DFT results

According to GGA-PBEsol, LuTi2AlGa3 (Fmm2) has a density of electronic states g(E) within roughly 0.4 eV on either side of the Fermi level of 0.807 states/eV per atom, a G_H of 68.86 GPa, an isotropic Young's modulus in the Voigt–Reuss–Hill (VRH) scheme of 170.1 GPa, a max. Γ phonon freq. (computed cell) of 363.1 cm⁻¹, a ΔE_mix vs. I4/mmm LuTi₂Ga₄ and I4/mmm LuTi₂Al₄ of -2.952 meV per atom and a ν (Hill average) of 0.235.
At the r2SCAN+SOC level, Sc2Pd2AgAu (Amm2) shows a density of electronic states g(E) within roughly 0.4 eV on either side of the Fermi level of 0.508 states/eV per atom and a ΔE_mix vs. I4mm ScPdAg and I4mm ScPdAu of -7.895 meV per atom.
At the MS0 level, Sb₂AsP₉ (P1) shows a density of electronic states g(E) within roughly 0.4 eV on either side of the Fermi level of 0.171 states/eV per atom.
According to r2SCAN+D3(BJ)-ATM, ordered Sr₀.₅Ca₀.₅YAu₂Zn₂ (C2/m) (remark: doubtful: the average over energy may be far from the value at the Fermi level itself, and can even change the other way) has a density of electronic states g(E) within roughly 0.4 eV on either side of the Fermi level of 0.583 states/eV per atom.
At the AM05 level, CoGe2 (Cmce) (+5.4% shear strain between [001] and [100]) shows a density of electronic states g(E) within roughly 0.4 eV on either side of the Fermi level of 0.468 states/eV per atom.
At the LDA level, ZrNbAl₂Ga₂ (Imm2) shows a density of electronic states g(E) within roughly 0.4 eV on either side of the Fermi level of 0.364 states/eV per atom and a ΔE_mix vs. F-43m ZrNbAl₄ and F-43m ZrNbGa₄ of -37.63 meV per atom.
According to HSE, HfMoN2 (P-6) has a density of electronic states g(E) within roughly 0.4 eV on either side of the Fermi level of 0.151 states/eV per atom.
According to r²SCAN, ScAuAg (P4/mmm) has a density of electronic states g(E) within roughly 0.4 eV on either side of the Fermi level of 0.354 states/eV per atom.